Task: estimate the LC-ωPBE-D3(BJ)/SMD//B3LYP-D4 result for the aqueous cleavage of the Si-O bond of SiF3-OSi(OH)3 (a cluster model of SiO2) by water (1 further explicit water, in pure water, associative path) (remark: this method missed its lab check; the change with temperature is unreliable; the vibrations don't confirm a saddle).
Answer: log10 of the Eyring rate constant per bond (s⁻¹) in pure water at 80 °C 4.2 and log10 of the Eyring rate constant per bond (s⁻¹) in pure water at 160 °C 4.3